## reaction of the F⁻ anion with Si(OH)2F–OSiH3 (model compound for SiO2) that cleaves the Si–O linkage in water, 1 further explicit water, etchant at 1 mol/L, associative path
ωB97M-V/SMD//B3LYP-D4 results
remark: this method missed its lab check; the change with temperature is unreliable; with so few waters the barrier may be far off
maximum Gibbs energy rise from the reactants or any minimum to a later transition state at 80 °C: 65.1 kJ/mol
log10 of the pseudo-first-order Eyring rate constant per bond in s⁻¹ at 80 °C and 1 mol/L etchant: 3.2

## aqueous oxidation of the Ge-Ge bond of Ge(OH)2-Ge on an edge of a ten-atom cage cut from germanium and capped with H, as on a (100) face (a cluster model of germanium) by H2O2, 3 further explicit waters, etchant at 1 mol/L, one-step oxidation
ωB97M-V/SMD//B3LYP-D4 results
remark: this method missed its lab check; the change with temperature is unreliable; ωB97M-V's barriers for Ge and SiGe are far above those from measured etch rates
maximum Gibbs energy rise from the reactants or any minimum to a later transition state at 80 °C: 142.8 kJ/mol
log10 of the pseudo-first-order Eyring rate constant per bond in s⁻¹ at 80 °C and 1 mol/L etchant: -8.3

## aqueous-phase Si–N bond scission by H3PO4 + H3O⁺ in the SiCN model cluster Si(CH2SiH3)(OH)2-NHSiH3, 3 further explicit waters, etchant at 1 mol/L, its parts already together, associative path
ωB97M-V/SMD//B3LYP-D4 results
remark: this method missed its lab check; the change with temperature is unreliable; ωB97M-V's Si-N barriers are far below those from measured etch rates
maximum Gibbs energy rise from the reactants or any minimum to a later transition state at 80 °C: 57.0 kJ/mol
log10 of the Eyring rate constant per bond (s⁻¹) at 80 °C and 1 M preassociated etchant: 4.4
maximum Gibbs energy rise from the reactants or any minimum to a later transition state at 160 °C: 76.2 kJ/mol
log10 of the Eyring rate constant per bond (s⁻¹) at 160 °C and 1 M preassociated etchant: 3.8

## the aqueous cleavage of the Ge-Ge bond of Ge(OH)3-GeH3 (a cluster model of germanium) by acid hydrolysis with H3O⁺, 3 further explicit waters, etchant at 1 mol/L, associative path
ωB97M-V/SMD//B3LYP-D4 results
remark: this method missed its lab check; the change with temperature is unreliable; probably too high, as the hydronium must stay beside the bond; ωB97M-V's barriers for Ge and SiGe are far above those from measured etch rates
maximum Gibbs energy rise from the reactants or any minimum to a later transition state at 80 °C: 220.7 kJ/mol
log10 of the pseudo-first-order Eyring rate constant per bond in s⁻¹ at 80 °C and 1 mol/L etchant: -19.8
maximum Gibbs energy rise from the reactants or any minimum to a later transition state at 160 °C: 239.0 kJ/mol
log10 of the pseudo-first-order Eyring rate constant per bond in s⁻¹ at 160 °C and 1 mol/L etchant: -15.9

## breaking of the In-O bond in [In(OH)3-OSi(OH)3]⁻ (a model cluster for indium silicate) by HF in aqueous solution, 3 further explicit waters, etchant at 1 mol/L, a path on which the metal first binds the new group
ωB97M-V/SMD//B3LYP-D4 results
remark: this method missed its lab check; the change with temperature is unreliable; the metal has fewer neighbors than in many solids, so may react far more easily than its film; the metal may hold too few waters; ωB97M-V's barriers on metals are below measured ones; forms with a further bridge, which can be much lower, were left out
maximum Gibbs energy rise from the reactants or any minimum to a later transition state at 80 °C: 31.7 kJ/mol
log10 of the pseudo-first-order Eyring rate constant per bond in s⁻¹ at 80 °C and 1 mol/L etchant: 8.2

## cleavage of the Zr–O bond by H3PO4 in water for the Zr(OH)3-OZr(OH)3 cluster model of ZrO2, 1 further explicit water, etchant at 1 mol/L, a path on which the metal first binds the new group
ωB97M-V/SMD//B3LYP-D4 results
remark: this method missed its lab check; the change with temperature is unreliable; the metal has fewer neighbors than in many solids, so may react far more easily than its film; the metal may hold too few waters; ωB97M-V's barriers on metals are below measured ones; forms with a further bridge, which can be much lower, were left out
activation free energy at 80 °C (largest rise from the reactants or any earlier minimum, on or off the pathway): 61.2 kJ/mol
log10 of the pseudo-first-order Eyring rate constant per bond in s⁻¹ at 80 °C and 1 mol/L etchant: 3.8
activation free energy at 160 °C (largest rise from the reactants or any earlier minimum, on or off the pathway): 65.1 kJ/mol
log10 of the pseudo-first-order Eyring rate constant per bond in s⁻¹ at 160 °C and 1 mol/L etchant: 5.1

## cleavage of the Si–Ge bond by HF in water for the Si(GeH3)(SiH3)(OH)-GeH3 cluster model of SiGe, 3 further explicit waters, etchant at 1 mol/L, associative path
ωB97M-V/SMD//B3LYP-D4 results
remark: this method missed its lab check; the change with temperature is unreliable; ωB97M-V's barriers for Ge and SiGe are far above those from measured etch rates
maximum Gibbs energy rise from the reactants or any minimum to a later transition state at 80 °C: 82.0 kJ/mol
log10 of the pseudo-first-order Eyring rate constant per bond in s⁻¹ at 80 °C and 1 mol/L etchant: 0.7

## aqueous-phase Si–O bond scission in the SiO2 cluster model Si(OSiH3)2F-OSiH3 by HO2⁻ without O–O cleavage in the anion, 3 further explicit waters, etchant at 1 mol/L, associative path
ωB97M-V/SMD//B3LYP-D4 results
remark: this method missed its lab check; the change with temperature is unreliable; another of the molecules may react from a side branch more easily
maximum Gibbs energy rise from the reactants or any minimum to a later transition state at 80 °C: 68.4 kJ/mol
log10 of the pseudo-first-order Eyring rate constant per bond in s⁻¹ at 80 °C and 1 mol/L etchant: 2.8

## OH⁻ attack on a GeH(SiH3)F-SiH3 cluster representing SiGe with Ge–Si bond rupture in aqueous medium, 3 further explicit waters, etchant at 1 mol/L, associative path
ωB97M-V/SMD//B3LYP-D4 results
remark: this method missed its lab check; the change with temperature is unreliable; ωB97M-V's barriers for Ge and SiGe are far above those from measured etch rates
maximum Gibbs energy rise from the reactants or any minimum to a later transition state at 80 °C: 110.3 kJ/mol
log10 of the pseudo-first-order Eyring rate constant per bond in s⁻¹ at 80 °C and 1 mol/L etchant: -3.4

## the aqueous cleavage of the In-N bond of In(OH)F(H2O)-NHIn(OH)2(H2O) (a cluster model of InN) by HF, 3 further explicit waters, etchant at 1 mol/L, a path on which the metal first binds the new group
ωB97M-V/SMD//B3LYP-D4 results
remark: this method missed its lab check; the change with temperature is unreliable; the metal has fewer neighbors than in many solids, so may react far more easily than its film; the metal may hold too few waters; ωB97M-V's barriers on metals are below measured ones; forms with a further bridge, which can be much lower, were left out
maximum Gibbs energy rise from the reactants or any minimum to a later transition state at 80 °C: 69.4 kJ/mol
log10 of the pseudo-first-order Eyring rate constant per bond in s⁻¹ at 80 °C and 1 mol/L etchant: 2.6

## aq. Br2 oxidation of InCl2(H2O)-PH2 (In-P bond, InP cluster model), 3 further explicit waters, etchant at 1 mol/L, multistep oxidation
ωB97M-V/SMD//B3LYP-D4 results
remark: this method missed its lab check; the change with temperature is unreliable; rough, as its top isn't a saddle; the metal has fewer neighbors than in many solids, so may react far more easily than its film; the metal may hold too few waters; ωB97M-V's barriers on metals are below measured ones
maximum Gibbs energy rise from the reactants or any minimum to a later transition state at 80 °C: 29.1 kJ/mol
log10 of the pseudo-first-order Eyring rate constant per bond in s⁻¹ at 80 °C and 1 mol/L etchant: 8.6

## the aqueous cleavage of the Ga-O bond of Ga(OH)F(H2O)-OGa(OH)2(H2O) (a cluster model of Ga2O3) by HF with H3O⁺, 3 further explicit waters, etchant at 1 mol/L, its parts already together, a path on which the metal first binds the new group
ωB97M-V/SMD//B3LYP-D4 results
remark: this method missed its lab check; the change with temperature is unreliable; the metal has fewer neighbors than in many solids, so may react far more easily than its film; the metal may hold too few waters; ωB97M-V's barriers on metals are below measured ones; forms with a further bridge, which can be much lower, were left out
maximum Gibbs energy rise from the reactants or any minimum to a later transition state at 80 °C: 37.7 kJ/mol
log10 of the Eyring rate constant per bond (s⁻¹) at 80 °C and 1 M preassociated etchant: 7.3

## aqueous-phase Ga–O bond scission by HF + H3O⁺ in the Ga2O3 model cluster GaF2(H2O)-OGa(OH)2(H2O), 3 further explicit waters, etchant at 1 mol/L, its parts already together, a path on which the metal first binds the new group
ωB97M-V/SMD//B3LYP-D4 results
remark: this method missed its lab check; the change with temperature is unreliable; the metal has fewer neighbors than in many solids, so may react far more easily than its film; the metal may hold too few waters; ωB97M-V's barriers on metals are below measured ones; forms with a further bridge, which can be much lower, were left out
maximum Gibbs energy rise from the reactants or any minimum to a later transition state at 80 °C: 47.9 kJ/mol
log10 of the Eyring rate constant per bond (s⁻¹) at 80 °C and 1 M preassociated etchant: 5.8

## Si-Si bond oxidation by H2O2 with F⁻ ions in aqueous solution, SiH(SiH3)F-SiH3 cluster model of silicon, 3 further explicit waters, etchant at 1 mol/L, its parts already together, multistep oxidation
ωB97M-V/SMD//B3LYP-D4 results
remark: this method missed its lab check; the change with temperature is unreliable
activation free energy at 80 °C (largest rise from the reactants or any earlier minimum, on or off the pathway): 58.7 kJ/mol
log10 of the Eyring rate constant per bond (s⁻¹) at 80 °C and 1 M preassociated etchant: 4.2

## reaction Ge(GeH3)(OH)2-GeH3 + OH⁻ (Ge-Ge cleavage, aqueous, Ge cluster model), 1 further explicit water, etchant at 1 mol/L, associative path
ωB97M-V/SMD//B3LYP-D4 results
remark: this method missed its lab check; the change with temperature is unreliable; with so few waters the barrier may be far off; ωB97M-V's barriers for Ge and SiGe are far above those from measured etch rates
maximum Gibbs energy rise from the reactants or any minimum to a later transition state at 80 °C: 58.2 kJ/mol
log10 of the pseudo-first-order Eyring rate constant per bond in s⁻¹ at 80 °C and 1 mol/L etchant: 4.3

## splitting of Si(CH3)(OH)2–CH3 (a cluster mimicking low-k organosilica) at the Si–C bond by F⁻ in water, 3 further explicit waters, etchant at 1 mol/L, associative path
ωB97M-V/SMD//B3LYP-D4 results
remark: this method missed its lab check; the change with temperature is unreliable
maximum Gibbs energy rise from the reactants or any minimum to a later transition state at 80 °C: 177.9 kJ/mol
log10 of the pseudo-first-order Eyring rate constant per bond in s⁻¹ at 80 °C and 1 mol/L etchant: -13.4

## the aqueous cleavage of the In-As bond of In(OH)2(H2O)-AsH2 (a cluster model of InAs) by OH⁻, 6 further explicit waters, etchant at 1 mol/L, hydrolysis
ωB97M-V/SMD//B3LYP-D4 results
remark: this method missed its lab check; the change with temperature is unreliable; the metal has fewer neighbors than in many solids, so may react far more easily than its film; the metal may hold too few waters; ωB97M-V's barriers on metals are below measured ones
maximum Gibbs energy rise from the reactants or any minimum to a later transition state at 80 °C: 103.2 kJ/mol
log10 of the pseudo-first-order Eyring rate constant per bond in s⁻¹ at 80 °C and 1 mol/L etchant: -2.4

## cleavage of the Si–N bond in the silicon nitride model cluster Si(NHSiH3)(OH)2-NHSiH3 by aqueous HF2⁻ in the presence of NH4⁺, 3 further explicit waters, etchant at 1 mol/L, its parts already together, associative path
ωB97M-V/SMD//B3LYP-D4 results
remark: this method missed its lab check; the change with temperature is unreliable; ωB97M-V's Si-N barriers are far below those from measured etch rates
maximum Gibbs energy rise from the reactants or any minimum to a later transition state at 80 °C: 60.5 kJ/mol
log10 of the Eyring rate constant per bond (s⁻¹) at 80 °C and 1 M preassociated etchant: 3.9

## the aqueous oxidation of the Ge-Ge bond of Ge(OGeH3)3-GeH3 (a cluster model of germanium under its native oxide) by peracetic acid, 3 further explicit waters, etchant at 1 mol/L, multistep oxidation
ωB97M-V/SMD//B3LYP-D4 results
remark: this method missed its lab check; the change with temperature is unreliable; B3LYP-D4 and ωB97M-V disagree, so the saddle may be misplaced; ωB97M-V's barriers for Ge and SiGe are far above those from measured etch rates
maximum Gibbs energy rise from the reactants or any minimum to a later transition state at 80 °C: 117.0 kJ/mol
log10 of the pseudo-first-order Eyring rate constant per bond in s⁻¹ at 80 °C and 1 mol/L etchant: -4.4

## aqueous HF2⁻-induced Si–Si bond cleavage in SiF3–SiH2CH3, a cluster model for Si:C, 3 further explicit waters, etchant at 1 mol/L, associative path
ωB97M-V/SMD//B3LYP-D4 results
remark: this method missed its lab check; the change with temperature is unreliable
maximum Gibbs energy rise from the reactants or any minimum to a later transition state at 80 °C: 88.6 kJ/mol
log10 of the pseudo-first-order Eyring rate constant per bond in s⁻¹ at 80 °C and 1 mol/L etchant: -0.2

## H2F3⁻ attack on a Si(CH3)(NH2)2-NHSiH3 cluster representing SiCN with Si–N bond rupture in aqueous medium, 3 further explicit waters, etchant at 1 mol/L, associative path
ωB97M-V/SMD//B3LYP-D4 results
remark: this method missed its lab check; the change with temperature is unreliable; probably overstates the barrier, as another protonated group would leave first; ωB97M-V's Si-N barriers are far below those from measured etch rates
maximum Gibbs energy rise from the reactants or any minimum to a later transition state at 80 °C: 35.7 kJ/mol
log10 of the pseudo-first-order Eyring rate constant per bond in s⁻¹ at 80 °C and 1 mol/L etchant: 7.6

## H2O2-mediated Al–O bond scission in the Al2O3 model cluster AlF2(H2O)-OAl(OH)2(H2O) in water without cleavage of the etchant's O–O bond, 3 further explicit waters, etchant at 1 mol/L, a path on which the metal first binds the new group
ωB97M-V/SMD//B3LYP-D4 results
remark: this method missed its lab check; the change with temperature is unreliable; the metal has fewer neighbors than in many solids, so may react far more easily than its film; the metal may hold too few waters; ωB97M-V's barriers on metals are below measured ones; forms with a further bridge, which can be much lower, were left out
maximum Gibbs energy rise from the reactants or any minimum to a later transition state at 80 °C: 61.2 kJ/mol
log10 of the pseudo-first-order Eyring rate constant per bond in s⁻¹ at 80 °C and 1 mol/L etchant: 3.8

## the aqueous oxidation of the Si-H bond of SiH3-H by H2O2 with HCl, 3 further explicit waters, etchant at 1 mol/L, its parts already together, one-step oxidation
ωB97M-V/SMD//B3LYP-D4 results
remark: this method missed its lab check; the change with temperature is unreliable
maximum Gibbs energy rise from the reactants or any minimum to a later transition state at 80 °C: 155.8 kJ/mol
log10 of the Eyring rate constant per bond (s⁻¹) at 80 °C and 1 M preassociated etchant: -10.2

## H3O⁺-mediated acid hydrolysis of SiH3-H at the silicon–hydrogen bond in aqueous media, 3 further explicit waters, etchant at 1 mol/L, direct path with no adduct
ωB97M-V/SMD//B3LYP-D4 results
remark: this method missed its lab check; the change with temperature is unreliable; probably too high, as the hydronium must stay beside the bond
maximum Gibbs energy rise from the reactants or any minimum to a later transition state at 80 °C: 139.9 kJ/mol
log10 of the pseudo-first-order Eyring rate constant per bond in s⁻¹ at 80 °C and 1 mol/L etchant: -7.8
maximum Gibbs energy rise from the reactants or any minimum to a later transition state at 160 °C: 152.8 kJ/mol
log10 of the pseudo-first-order Eyring rate constant per bond in s⁻¹ at 160 °C and 1 mol/L etchant: -5.5

## OH⁻ attack on a GaCl2(H2O)-NHGa(OH)2(H2O) cluster representing GaN with Ga–N bond rupture in aqueous medium, 3 further explicit waters, etchant at 1 mol/L, hydrolysis
ωB97M-V/SMD//B3LYP-D4 results
remark: this method missed its lab check; the change with temperature is unreliable; the metal has fewer neighbors than in many solids, so may react far more easily than its film; the metal may hold too few waters; ωB97M-V's barriers on metals are below measured ones; forms with a further bridge, which can be much lower, were left out
maximum Gibbs energy rise from the reactants or any minimum to a later transition state at 80 °C: 60.0 kJ/mol
log10 of the pseudo-first-order Eyring rate constant per bond in s⁻¹ at 80 °C and 1 mol/L etchant: 4.0

## oxidation of the Si–Si bond in the silicon cluster model SiH2(SiH3)-SiH3 by HO2⁻ in aqueous solution, no further explicit waters, etchant at 1 mol/L, multistep oxidation
ωB97M-V/SMD//B3LYP-D4 results
remark: this method missed its lab check; the change with temperature is unreliable; with so few waters the barrier may be far off
maximum Gibbs energy rise from the reactants or any minimum to a later transition state at 80 °C: 35.7 kJ/mol
log10 of the pseudo-first-order Eyring rate constant per bond in s⁻¹ at 80 °C and 1 mol/L etchant: 7.6

## aqueous cleavage of the Si-H bond of Si(CH3)3-H (a cluster model of hydrogen-rich SiC or SiCO) by HF, 3 further explicit waters, etchant at 1 mol/L, direct path with no adduct
ωB97M-V/SMD//B3LYP-D4 results
remark: this method missed its lab check; the change with temperature is unreliable
maximum Gibbs energy rise from the reactants or any minimum to a later transition state at 80 °C: 137.5 kJ/mol
log10 of the pseudo-first-order Eyring rate constant per bond in s⁻¹ at 80 °C and 1 mol/L etchant: -7.5

## the aqueous cleavage of the Sc-O bond of Sc(OH)F(H2O)-OSc(OH)2(H2O) (a cluster model of Sc2O3) by H2O2 (keeping its O-O bond), 3 further explicit waters, etchant at 1 mol/L, a path on which the metal first binds the new group
ωB97M-V/SMD//B3LYP-D4 results
remark: this method missed its lab check; the change with temperature is unreliable; the metal has fewer neighbors than in many solids, so may react far more easily than its film; the metal may hold too few waters; ωB97M-V's barriers on metals are below measured ones; forms with a further bridge, which can be much lower, were left out
activation free energy at 80 °C (largest rise from the reactants or any earlier minimum, on or off the pathway): 47.7 kJ/mol
log10 of the pseudo-first-order Eyring rate constant per bond in s⁻¹ at 80 °C and 1 mol/L etchant: 5.8

## the aqueous cleavage of the Si-H bond of Si(SiH3)(OH)2-H (a cluster model of silicon) by NH2O⁻, 3 further explicit waters, etchant at 1 mol/L, associative path
ωB97M-V/SMD//B3LYP-D4 results
remark: this method missed its lab check; the change with temperature is unreliable; a lower path may exist
maximum Gibbs energy rise from the reactants or any minimum to a later transition state at 80 °C: 66.6 kJ/mol
log10 of the pseudo-first-order Eyring rate constant per bond in s⁻¹ at 80 °C and 1 mol/L etchant: 3.0

## the aqueous cleavage of the Ge-Si bond of GeH2-Si on an edge of a ten-atom cage cut from silicon and capped with H, as on a (100) face, with Si elsewhere (a cluster model of SiGe) by F⁻, 3 further explicit waters, etchant at 1 mol/L, direct path with no adduct
ωB97M-V/SMD//B3LYP-D4 results
remark: this method missed its lab check; the change with temperature is unreliable; ωB97M-V's barriers for Ge and SiGe are far above those from measured etch rates
maximum Gibbs energy rise from the reactants or any minimum to a later transition state at 80 °C: 167.0 kJ/mol
log10 of the pseudo-first-order Eyring rate constant per bond in s⁻¹ at 80 °C and 1 mol/L etchant: -11.8

## aqueous cleavage of the Si-Sb bond of Si(OH)3-SbH2 (a cluster model of antimony-doped silicon) by HF, 3 further explicit waters, etchant at 1 mol/L, associative path
ωB97M-V/SMD//B3LYP-D4 results
remark: this method missed its lab check; the change with temperature is unreliable
maximum Gibbs energy rise from the reactants or any minimum to a later transition state at 80 °C: 65.3 kJ/mol
log10 of the pseudo-first-order Eyring rate constant per bond in s⁻¹ at 80 °C and 1 mol/L etchant: 3.2

## HF2⁻ attack on a TaO(OH)2-OTaO(OH)2 cluster representing Ta2O5 with Ta–O bond rupture in aqueous medium, 6 further explicit waters, etchant at 1 mol/L, a path on which the metal first binds the new group
ωB97M-V/SMD//B3LYP-D4 results
remark: this method missed its lab check; the change with temperature is unreliable; rough, as its top isn't a saddle; the metal has fewer neighbors than in many solids, so may react far more easily than its film; the metal may hold too few waters; ωB97M-V's barriers on metals are below measured ones; forms with a further bridge, which can be much lower, were left out
maximum Gibbs energy rise from the reactants or any minimum to a later transition state at 80 °C: 68.8 kJ/mol
log10 of the pseudo-first-order Eyring rate constant per bond in s⁻¹ at 80 °C and 1 mol/L etchant: 2.7